trigonal V2SeTe3 (P3m1, no. 156), with the lattice vectors of Mo2SeTe3
functional: rev-vdW-DF2
average DOS within approximately ±0.2 eV of the Fermi level: 0.517 states/eV per atom
spin polarisation of the electronic states near the Fermi level: -23.20 %
largest atomic spin magnetic moment: 0.832 Bohr magnetons

orthorhombic ZrTa2WC4 (Cmmm, no. 65), (010) in-plane biaxial strain of +3%
functional: PBE
average DOS within approximately ±0.2 eV of the Fermi level: 0.337 states/eV per atom
energy difference ΔE with respect to the unstrained lattice: 44.44 meV per atom
average of the two in-plane principal stresses (tension taken as positive): 19.62 GPa

tetragonal LaAuGa3 (I-4m2, no. 119)
functional: PBE
average DOS within approximately ±0.2 eV of the Fermi level: 0.263 states/eV per atom

HfNiGeSi (Pm), -1.2% biaxial strain in the (001) plane
functional: PBE
average DOS within approximately ±0.2 eV of the Fermi level: 0.525 states/eV per atom
average of the two in-plane principal stresses (tension taken as positive): -2.021 GPa

tetragonal CsTiICl2 (P4/mmm, no. 123), uniaxial strain ∥ [100]: -1.5%
functional: revPBE
average DOS within approximately ±0.2 eV of the Fermi level: 0.813 states/eV per atom
spin polarisation of the electronic states near the Fermi level: 100 %
largest atomic spin magnetic moment: 1.822 Bohr magnetons
energy difference ΔE with respect to the unstrained lattice: 0.365 meV per atom
axial stress under uniaxial loading (tensile positive): -0.338 GPa

tetragonal Y2AuCuSb4 (P-4m2, no. 115), ε_biax = +3% in the (001) plane, all other strains zero
functional: PBEsol
average DOS within approximately ±0.2 eV of the Fermi level: 0.331 states/eV per atom
energy difference ΔE with respect to the unstrained lattice: 21.94 meV per atom
average of the two in-plane principal stresses (tension taken as positive): 4.873 GPa

hexagonal Fe2AsBr (P-6m2, no. 187), at 15 GPa
functional: PBEsol
average DOS within approximately ±0.2 eV of the Fermi level: 0.857 states/eV per atom
average Fermi velocity: 1.642 10⁵ m/s
spin polarisation of the electronic states near the Fermi level: -49.81 %
largest atomic spin magnetic moment: 1.175 Bohr magnetons

orthorhombic Sb2Al2P3As (Amm2, no. 38)
functional: revPBE+D3(BJ)
average DOS within approximately ±0.2 eV of the Fermi level: 0.367 states/eV per atom

Au (Im-3m)
functional: rVV10
average DOS within approximately ±0.2 eV of the Fermi level: 0.302 states/eV per atom
average Fermi velocity: 13.47 10⁵ m/s

rhombohedral Y5N3P2 (R-3m, no. 166)
functional: PBE
average DOS within approximately ±0.2 eV of the Fermi level: 0.157 states/eV per atom

δ2-molybdenum mononitride, (0001) in-plane biaxial strain of +3%
functional: vdW-DF-cx
average DOS within approximately ±0.2 eV of the Fermi level: 0.506 states/eV per atom
average Fermi velocity: 6.421 10⁵ m/s

Ti2CuAl (Cmmm)
functional: PBE
average DOS within approximately ±0.2 eV of the Fermi level: 1.048 states/eV per atom
average Fermi velocity: 2.982 10⁵ m/s